Computed values

Within r²SCAN+rVV10, the reaction Si-N + HCl → Si-Cl + H-N of one molecule with one Si-N bond in amorphous SiOCN containing 11 atomic percent hydrogen (modeled as Si40O40N18C10H14) (one typical 1.81 Å Si–N bond, bonded neighbours: 2 O and 2 N for the target Si, 3 Si for the outgoing N, whose back-bonds lie at 106° and 127° to the bond) (remark: not checked against measurements; the glass is a bond-switching model) is found to have a relative energy ΔE of the reactant complex (free gas + empty glass = 0) of -0.08 eV.
Within rev-vdW-DF2 on r²SCAN+rVV10 geometries, the reaction Si-CH3 + HF → Si-F + CH4 of one molecule with one Si-CH3 bond in hydrogenated a-SiCN containing 39 atom % H (Si36N22C28H54 supercell) (one site picked for a low-lying TS, d(Si–C) = 1.87 Å, attacked Si bound to 2 N + 2 C, leaving C to 3 H + 1 Si, ∠Si–C–X = 110°, 111°, 113°) (remark: not checked against measurements; the glass is a bond-switching model) is found to have a relative energy ΔE of the reactant complex (free gas + empty glass = 0) of -0.69 eV.
The reaction Si-CH3 + HCl → Si-Cl + CH4 of one molecule with one Si-CH3 bond in amorphous organosilicate dielectric (SiCOH) averaging 0.33 methyl groups per silicon atom (simulated as Si30C10O55H30) (for one representative 1.83 Å Si–C bond, attacked Si coordinated by 3 O and 1 C, leaving C by 3 H and 1 Si, at 109°, 111° and 112° to the breaking bond) was studied in r²SCAN on r²SCAN+rVV10 geometries (remark: not checked against measurements; the glass is a bond-switching model), where its relative energy ΔE of the reactant complex (free gas + empty glass = 0) equals 0.00 eV.
Within PBE0-D3(BJ) on r²SCAN+rVV10 geometries, the reaction Si-C + H2O → Si-OH + H-C of one molecule with one Si-C bond in hydrogenated a-SiCN containing 21 atom % H (Si46N32C26H28 supercell) (one site picked for a low-lying TS, d(Si–C) = 1.92 Å, attacked Si bound to 2 N + 2 C, leaving C to 1 H + 3 Si, ∠Si–C–X = 84°, 111°, 113°) (remark: not checked against measurements; the glass is a bond-switching model; this glass's gap and easiest reactions may be those of defects; counted from a lower form of the glass) is found to have a relative energy ΔE of the reactant complex (free gas + empty glass = 0) of -0.09 eV.
The reaction Si-O + HBr → Si-Br + H-O of one molecule with one Si-O bond in organosilicate glass (SiCOH) with 25% of its bridges as Si-CH2-Si (Si32C16O48H32 model) (attack at the Si of one SiO4 unit, 1.62 Å bond taken as typical, leaving O shared by 2 Si with a bridging angle of 144°) was studied in r²SCAN on r²SCAN+rVV10 geometries (remark: not checked against measurements; the glass is a bond-switching model), where its relative energy ΔE of the reactant complex (free gas + empty glass = 0) equals 0.55 eV.
Within r²SCAN+rVV10, the reaction Si-O + NH3 → Si-NH2 + H-O of one molecule with one Si-O bond in a-SiO2 (one site chosen for a low-lying TS, d(Si–O) = 1.63 Å, ∠Si–O–Si = 143°, 4 O on the attacked Si, 2 Si on the leaving O) (remark: not checked against measurements; a learned potential made the glass; other bonds change too) is found to have a relative energy ΔE of the reactant complex (free gas + empty glass = 0) of -0.62 eV.
Within rev-vdW-DF2 on r²SCAN+rVV10 geometries, the reaction Ta-N + H2O → Ta-OH + H-N of one molecule with one Ta-N bond in amorphous Ta3N5 (at one 2.06 Å bond picked for a low transition state, with the attacked Ta bonded to 6 N, and the leaving N to 3 Ta at angles of 103° and 119° to the bond) (remark: not checked against measurements; a learned potential made the glass; other bonds change too; the search is unsure in glasses with a metal) is found to have a relative energy ΔE of the reactant complex (free gas + empty glass = 0) of -0.56 eV.
Within r²SCAN+rVV10, the reaction Si-CH3 + HCl → Si-Cl + CH4 of one molecule with one Si-CH3 bond in porous carbon-doped oxide (SiCOH) with a methyl-to-silicon ratio of 2:3 (Si27C18O45H54 supercell) (for one representative 1.83 Å Si–C bond, attacked Si coordinated by 3 O and 1 C, leaving C by 3 H and 1 Si, at 110°, 110° and 112° to the breaking bond) (remark: not checked against measurements; the glass is a bond-switching model) is found to have a relative energy ΔE of the reactant complex (free gas + empty glass = 0) of -0.37 eV.
The reaction Si-N + CH3OH → Si-OCH3 + H-N of one molecule with one Si-N bond in amorphous silicon nitride with 20 at.% incorporated H (SiN:H, simulated as Si44N62H26) (attack at the Si of one SiN4 unit, on a typical 1.76 Å bond whose leaving N is linked to 1 H and 2 Si at 103° and 121° to it) was studied in r²SCAN+rVV10 (remark: not checked against measurements; the glass is a bond-switching model; other bonds change too), where its relative energy ΔE of the reactant complex (free gas + empty glass = 0) equals 0.81 eV.
Within r²SCAN on r²SCAN+rVV10 geometries, the reaction Si-CH3 + H2 → Si-H + CH4 of one molecule with one Si-CH3 bond in amorphous SiC:H dielectric whose H atomic fraction is 42% (represented by Si40C44H60) (for cleavage of one typical Si–C bond of length 1.88 Å, Si center bound to 4 C, departing C bound to 3 H and 1 Si, angles at C of 109°, 112° and 113° to the bond) (remark: not checked against measurements; the glass is a bond-switching model) is found to have a relative energy ΔE of the reactant complex (free gas + empty glass = 0) of 0.27 eV.
The reaction Si-N + NH3 → Si-NH2 + H-N of one molecule with one Si-N bond in a-Si4O5N2 (a single typical 1.71 Å bond between the attacked Si (bound to 4 N) and the leaving N (bound to 3 Si, angles to the bond 113° and 129°)) was studied in PBE0-D3(BJ) on r²SCAN+rVV10 geometries (remark: not checked against measurements; a learned potential made the glass; other bonds change too), where its relative energy ΔE of the reactant complex (free gas + empty glass = 0) equals 0.76 eV.
Within PBE0-D3(BJ) on r²SCAN+rVV10 geometries, the reaction Si-O + HF → Si-F + H-O of one molecule with one Si-O bond in borophosphosilicate glass with three B and two P to 14 Si (modelled as Si28B6P4O75) (at one 1.63 Å bond picked for a low transition state, with the attacked Si bonded to 4 O, and the leaving O to 2 Si at an angle of 126° to the bond) (remark: not checked against measurements; the glass is a bond-switching model) is found to have a relative energy ΔE of the reactant complex (free gas + empty glass = 0) of -0.17 eV.